{"formula": "(0001) face of beta-Si3N4 bearing 6.0 NH2 and 6.0 NH species per square nanometre", "case": "surface N atom (bonded to 2 Si, and to Hf of the adsorbate; 1.4 Å below the adsorbate-free surface's top heavy atom) beside the adsorbed product of the step Hf-N-H* + SiH2I2 → Hf-N-SiH2I* + HI (earlier: HfCl4 binds at N-H and loses Cl as HCl, then NH3 replaces the grafted group's Cl with NH2, releasing HCl (three times)), adsorbate coverage of 0.67 per nm²", "xc": "r2SCAN on r2SCAN+rVV10 geometries", "remark": "the product may have lower forms", "ground-state Bader charge of N [e]": -2.16, "Bader charge on N in the core-hole state, including the charge of the hole [e]": -1.64}